{"compound": "silver aluminium telluride", "space_group": "#122", "system": "Ir atom occupying an Ag lattice site, on 1 of 10 sublattice sites", "method": "WC", "remark": "doubtful: it includes the strain energy of another functional's geometry", "substitutional energy [eV]": 2.33}
{"compound": "rock-salt indium(III) arsenide", "system": "Na atom occupying an In lattice site, on 1 of 16 sublattice sites", "method": "DFT (PBEsol)", "remark": "doubtful", "substitutional energy [eV]": -0.02}
{"compound": "AgCd2GaSe4", "space_group": "I-42m", "system": "Al substituting for Ga, 1 in 5", "method": "DFT (PBEsol)", "substitutional energy [eV]": -0.67}
{"compound": "InZr2N MAX phase", "system": "B atom occupying a N lattice site, on 1 of 8 sublattice sites", "method": "HSE06 hybrid DFT", "remark": "doubtful: it includes the strain energy of another functional's geometry", "substitutional energy [eV]": 1.69}
{"compound": "Al8Cu4Dy", "space_group": "#12", "system": "Pd atom occupying a Cu lattice site, on 1 of 8 sublattice sites", "method": "SOGGA", "remark": "doubtful: it includes the strain energy of another functional's geometry", "substitutional energy [eV]": -1.54}
{"compound": "AlGa3NP3", "space_group": "#25", "system": "Si atom occupying a Ga lattice site (site 3 of 3), on 1 of 12 sublattice sites", "method": "DFT (PBEsol)", "substitutional energy [eV]": 0.80}
{"compound": "Al5Zn2Sr", "space_group": "#71", "system": "Cd atom occupying an Al lattice site (7-fold site), on 1 of 20 sublattice sites", "method": "optB88-vdW", "remark": "doubtful: it includes the strain energy of another functional's geometry", "substitutional energy [eV]": 0.12}
{"compound": "HfCu2S2Se", "space_group": "#2", "system": "P atom occupying a Se lattice site, on 1 of 4 sublattice sites", "method": "r2SCAN+SOC", "remark": "doubtful: it includes the strain energy of another functional's geometry", "substitutional energy [eV]": 1.03}
{"compound": "FeGe2", "space_group": "I4/mcm", "system": "Mo substituting for Ge, 1 in 16", "method": "r2SCAN meta-GGA", "substitutional energy [eV]": 0.62}
{"compound": "2H-CuAlO2", "space_group": "P63/mmc", "system": "Tl substituting for Al, 1 in 18", "method": "DFT-LDA", "remark": "doubtful: it includes the strain energy of another functional's geometry", "substitutional energy [eV]": 8.72}
{"compound": "Sc8Ge3BiTe4", "space_group": "#166", "system": "Si atom occupying a Ge lattice site, on 1 of 6 sublattice sites", "method": "r2SCAN+SOC", "remark": "doubtful: it includes the strain energy of another functional's geometry", "substitutional energy [eV]": 0.43}
{"compound": "Al2AsSb", "space_group": "#166", "system": "Bi atom occupying a Sb lattice site, on 1 of 13 sublattice sites", "method": "AM05", "remark": "doubtful: it includes the strain energy of another functional's geometry", "substitutional energy [eV]": 0.31}
{"compound": "stannite-type copper cobalt tin selenide", "system": "vanadium atom occupying a Sn lattice site, on 1 of 4 sublattice sites", "method": "DFT (PBEsol)", "substitutional energy [eV]": 0.11}
{"compound": "monoclinic barium orthotitanate", "system": "Fe atom occupying a Ti lattice site, on 1 of 4 sublattice sites", "method": "TM", "remark": "doubtful: it includes the strain energy of another functional's geometry", "substitutional energy [eV]": 6.21}
{"compound": "zero-dimensional perovskite Cs4PbBr6", "space_group": "R-3c", "system": "Cu substituting for Pb, 1 in 4", "method": "r2SCAN+rVV10", "remark": "doubtful: it includes the strain energy of another functional's geometry", "substitutional energy [eV]": 2.49}
{"compound": "cubic antiperovskite Ca3GeO", "space_group": "Pm-3m", "system": "Ba substituting for Ca, 1 in 21", "method": "AM05", "remark": "doubtful: it includes the strain energy of another functional's geometry", "substitutional energy [eV]": 0.91}
{"compound": "NiLaP", "space_group": "#194", "system": "Pd atom occupying a Ni lattice site, on 1 of 12 sublattice sites", "method": "optB88-vdW", "remark": "doubtful: it includes the strain energy of another functional's geometry", "substitutional energy [eV]": -0.45}
{"compound": "RuY3Mg7", "space_group": "#194", "system": "Ta atom occupying an Y lattice site, on 1 of 12 sublattice sites", "method": "mBEEF", "remark": "doubtful: it includes the strain energy of another functional's geometry", "substitutional energy [eV]": 1.99}
{"compound": "SnPb2S2Se", "space_group": "#6", "system": "As atom occupying a S lattice site (site 4 of 4), on 1 of 8 sublattice sites", "method": "HSE06 hybrid DFT", "substitutional energy [eV]": 1.38}
{"compound": "Ge6Si5C", "space_group": "#6", "system": "P atom occupying a Si lattice site (site 2 of 5), on 1 of 10 sublattice sites", "method": "r2SCAN meta-GGA", "substitutional energy [eV]": 0.14}
{"compound": "AuIrSr2C", "space_group": "#123", "system": "Ca atom occupying a Sr lattice site, on 1 of 12 sublattice sites", "method": "DFT (PBEsol)", "substitutional energy [eV]": -0.11}
{"compound": "LaIr2CoAl4", "space_group": "R-3m", "system": "Rh substituting for Ir, 1 in 8", "method": "DFT (PBEsol)", "substitutional energy [eV]": -0.08}
{"compound": "NaTlO2", "space_group": "P63/mmc", "system": "Hg substituting for Na, 1 in 8", "method": "DFT-LDA", "remark": "doubtful: it includes the strain energy of another functional's geometry", "substitutional energy [eV]": 2.59}
{"compound": "Ga2MnS3Te", "space_group": "#1", "system": "Ti atom occupying a Ga lattice site (site 1 of 2), on 1 of 10 sublattice sites", "method": "MACE-MPA-0+D3(BJ) (machine-learned potential)", "substitutional energy [eV]": -0.77}
{"compound": "Au2MgSrGe2", "space_group": "#12", "system": "In atom occupying an Au lattice site, on 1 of 8 sublattice sites", "method": "DFT-LDA", "remark": "doubtful: it includes the strain energy of another functional's geometry", "substitutional energy [eV]": 1.05}
{"compound": "cadmium diarsenide", "space_group": "#98", "system": "Ir atom occupying a Cd lattice site, on 1 of 8 sublattice sites", "method": "HSE06 hybrid DFT", "remark": "doubtful: it includes the strain energy of another functional's geometry", "substitutional energy [eV]": 2.15}
{"compound": "AuO", "space_group": "#88", "system": "F atom occupying an O lattice site, on 1 of 16 sublattice sites", "method": "r2SCAN meta-GGA", "substitutional energy [eV]": -0.20}
{"compound": "half-Heusler RuZrSb", "system": "Ge atom occupying a Sb lattice site, on 1 of 8 sublattice sites", "method": "DFT (PBEsol)", "substitutional energy [eV]": 0.86}
{"compound": "AlGa6P6As", "space_group": "#160", "system": "In atom occupying a Ga lattice site (site 3 of 6), on 1 of 18 sublattice sites", "method": "r2SCAN meta-GGA", "substitutional energy [eV]": 0.40}
{"compound": "Al2Ga3InAs6", "space_group": "#1", "system": "Hg atom occupying an In lattice site, on 1 of 4 sublattice sites", "method": "DFT (PBEsol)", "remark": "doubtful", "substitutional energy [eV]": 1.08}
{"compound": "rhombohedral barium bismuthate", "system": "Se atom occupying an O lattice site, on 1 of 18 sublattice sites", "method": "r2SCAN meta-GGA", "substitutional energy [eV]": 2.86}
{"compound": "MoIr3", "space_group": "P63/mmc", "system": "Cu substituting for Mo, 1 in 6", "method": "DFT-LDA", "remark": "doubtful: it includes the strain energy of another functional's geometry", "substitutional energy [eV]": 1.71}